{"formula": "CaCuZnGe2", "sg": "I-4m2", "case": "(112) surface", "xc": "r²SCAN", "work function φ [eV]": 4.28}
{"formula": "GaNO2Zn2", "sg": "P63mc, no. 186", "case": "gap: HSE06, wavelength: 589, thickness: 500", "xc": "r2SCAN with independent particles and HSE06's gap, where absorption reaches 1 per μm", "optical absorption edge taken at α = 1 μm⁻¹ [eV]": 2.48}
{"formula": "Al2Ba3P4", "sg": "Pnma, no. 62", "case": "hydrogen interstitial defect", "xc": "the study of a defect (r2SCAN+rVV10, against HSE06's band edges)", "ΔE_f of the defect at midgap under optimal growth conditions for its formation [eV]": 0.95}
{"formula": "I3La3N", "sg": "I4132, no. 214", "xc": "r2SCAN+rVV10", "B_0 [GPa]": 49}
{"formula": "Cu2HgSSiTe3", "sg": "Cm, no. 8", "xc": "HSE06", "calculated lowest direct bandgap [eV]": 0.91}
{"formula": "C2CoSc", "sg": "P4/nmm, no. 129", "case": "(211) slab, no spin", "xc": "r²SCAN", "work function φ [eV]": 3.78}
{"formula": "BiIn4Te3", "sg": "I4/mmm", "xc": "r2SCAN+rVV10", "mean atomic volume [Å³/atom]": 29.7}
{"formula": "CuGaPPd4", "sg": "P4/mmm, no. 123", "case": "(112) slab", "xc": "r²SCAN", "remark": "on (112), with the saddle 0.29 eV below the gas", "r2SCAN activation energy for H2S dissociation from the gas phase [eV]": 0.00}
{"formula": "Cd2CuGaSe4", "sg": "I-42m, no. 121", "case": "neutral gallium vacancy", "xc": "r2SCAN+rVV10", "ΔM_tot per vacancy [Bohr magnetons]": 1.34}
{"formula": "TiRhSi", "sg": "Pnma", "case": "(111) surface", "xc": "r²SCAN", "E_surf [J/m^2]": 2.33}
{"formula": "O20Sn3Ti7", "sg": "Cmmm, no. 65", "case": "(100) slab", "xc": "r²SCAN", "ionisation potential from a semi-local functional [eV]": 7.45, "semi-local DFT electron affinity (EA) [eV]": 5.34}
{"formula": "AlB4Ta", "sg": "P6/mmm, no. 191", "xc": "r²SCAN", "surface energy of the most stable facet and termination [J/m^2]": 1.32, "work function Φ for the most stable facet and termination [eV]": 4.96}
{"formula": "CuKS4Y2", "sg": "Cmcm, no. 63", "xc": "r2SCAN+rVV10", "net magnetization [μB/atom]": 0.00}
{"formula": "La4Mg", "sg": "I4/mmm, no. 139", "case": "(001) slab", "xc": "r2SCAN+rVV10", "E_surf [J/m^2]": 0.90}
{"formula": "La4Sn2Br3", "sg": "P-3m1", "xc": "optB86b-vdW", "mean atomic volume [Å³/atom]": 33.8}
{"formula": "Rb2ZnSnSe4", "sg": "Fddd", "xc": "r²SCAN", "net magnetization [μB/atom]": 0.00}